compound & symmetry & method & volume [Å³ per atom] \\
\hline
KGe3As3 & Pnma & r2SCANh & 27 \\